Simulation summary

| Compound | Symmetry | Method | Shear modulus [GPa] | Elastic modulus [GPa] |
|---|---|---|---|---|
| TiCuSn | P6_3mc, hexagonal | r2SCAN | 56 | 144 |
| Nb3Os2CuSn3 | Imm2, orthorhombic | r2SCAN | 70 | 184 |